Computed values

| Compound | Space group | System | Theory | Remark | Result | observed |
|---|---|---|---|---|---|---|
| SnSbF₅ | P1 | same cell size and shape as GeSbF₅ | r2SCAN+rVV10 | - | computed minimum vertical band gap 4.322 eV | - |
| NiAs-type BaO | P6₃/mmc | ε_biax = -1.6% in the (112̄0) plane | evGW0@r2SCAN | - | computed minimum vertical band gap 3.954 eV; median photon energy hν for optical transitions 9.403 eV | unstrained BaO (NaCl type, Fm-3m): smallest direct gap 3.98 eV (single crystal, 2 K, direct gap at X point) |
| Fr₂TiH₆ | P3̄m1 | - | DFT-HSE06 | - | computed minimum vertical band gap 3.053 eV; G_VRH 5.94 GPa; VRH Young's modulus 15.06 GPa; elastic tensor component C11 27.92 GPa; elastic tensor component C12 9.58 GPa; elastic tensor component C13 4.91 GPa | - |
| In3Al3As5Sb | P3m1 | - | DFT-HSE06 | - | computed minimum vertical band gap 0.195 eV | - |
| CsH | Pm-3m | +3% biaxial strain in the (111) plane | WC | - | computed minimum vertical band gap 2.485 eV | CsH (Fm-3m): band gap 4.4 eV (at zero pressure) |
| ZnGaNO | Pca2₁ | uniaxial strain ε = +1.5% along [100] | WC | - | computed minimum vertical band gap 1.301 eV | - |
| C₃H₃IO₂ | Cmce | - | rVV10 | - | computed minimum vertical band gap 2.494 eV | - |
| He | P6₃/mmc | under 1.5 GPa pressure | rVV10 | - | computed minimum vertical band gap 18.68 eV | - |
| Zn2OCl2 | Fddd | +1% uniaxial strain along [001] | DFT-PBEsol | - | computed minimum vertical band gap 2.301 eV | - |
| GaBN₂ | P6̄m2 | under 2 GPa pressure | rev-vdW-DF2 | - | computed minimum vertical band gap 1.705 eV | - |
| CuCd₂GaTe₄ | Pmn2₁ | - | M11 | - | computed minimum vertical band gap 5.706 eV; median photon energy hν for optical transitions 9.560 eV | - |
| C₈H₈OS₂ | P1̄ | - | DFT (LDA) | doubtful: the cell may not be fully relaxed | computed minimum vertical band gap 2.030 eV | - |